Computed values

VNaO₂F₂ (P2₁), Na vacancy defect / r²SCAN with HSE06 band edges / ZPL (e⁻ capture at q = 0): 2.69 eV / Franck–Condon relaxation energy on electron trapping by the 0 charge state: 1.71 eV / average vibrational quantum for electron capture by a centre of charge 0: 57 meV / lower-bound estimate of the Huang–Rhys parameter S for electron trapping in charge state 0: 30.2 / classical energy barrier to non-radiative electron capture by the defect in charge state 0: 0.14 eV / emission maximum assuming radiative electron capture by a center of charge 0: 0.99 eV
Zn₃Ca₅ (I4/mcm), (110) surface plane, Ca₄Zn₂ termination above Zn / r²SCAN / work function Φ: 3.06 eV
FeDyO₃ (Pnma), (100) surface plane, 2 O termination above Dy / r²SCAN+U (remark: 4f moments left out) / magnetization integrated within the sphere around each topmost Fe atom: 3.77 μB
Ba2Ag2CoO2Se2 (I4/mmm), (103) surface, ending in half a plane of OSe2 over BaAg, from the bulk band edges / r²SCAN / VBM depth below vacuum: 4.72 eV